Si2N2O (space group Cmc21), C on N's site next to a vacancy of O, charge 0, spin 1/2, about C1 symmetry, nucleus: Si with 1 O at 1.63 Å, 2 N at 1.72 Å and 1 C at 1.82 Å, 1.82 Å from the atom with the most spin; hybrid DFT (HSE06); N↑ − N↓ in the atom's Voronoi cell 0.013 electrons; s contribution to the site's PAW-sphere spin magnetisation -0.004 electrons; PAW-sphere p spin population of the atom -0.006 electrons; atomic d spin population ρ$_{d}$ (PAW sphere) 0.008 electrons
Si (elemental silicon), nearest-neighbor B$_{Si}$–In$_{Si}$ pair, charge -1, spin 1/2, about C3v symmetry, nucleus: In with 1 B at 2.46 Å and 3 Si at 2.56 Å, part of the defect, 2.46 Å from the atom with the most spin; PBEsol on HSE06 geometries; N↑ − N↓ in the atom's Voronoi cell 0.076 electrons
baddeleyite-type hafnium(IV) oxide, Ti$_{i}$ center, charge -1, spin 1/2, about C1 symmetry, nucleus: Hf with 7 O at 2.03 to 2.27 Å, 5.09 Å from the atom with the most spin; PBEsol on HSE06 geometries; N↑ − N↓ in the atom's Voronoi cell 0.010 electrons
diamond-cubic Ge (space group Fd-3m), vacancy of Ge next to interstitial F, at the measured lattice, charge -2, spin 1/2, about C1 symmetry, nucleus: Ge with 4 Ge at 2.46 to 2.52 Å, 2.52 Å from the atom with the most spin; DD-PBE0 on HSE06 geometries (remark: probably depends on the cell's size; sensitive to the k-mesh); N↑ − N↓ in the atom's Voronoi cell 0.053 electrons